Q: What does PBEsol (partly with r2SCAN force constants) + T-matrix and Boltzmann transport give for a boron interstitial defect (B_i) in wurtzite gallium mononitride [P63mc] (defects of charge +1, no scattering by free electrons or holes, mean over crystal directions) (remark: the same calculation in r2SCAN missed its lab check on dopants that give free carriers; the defect's scattering is probably a little low)?
A: The defect density required to reduce the lattice thermal conductivity by 10% at 300 K is 6.8e+18 cm⁻³ and the defect density required to reduce the lattice thermal conductivity by 50% at 300 K is 9.6e+19 cm⁻³.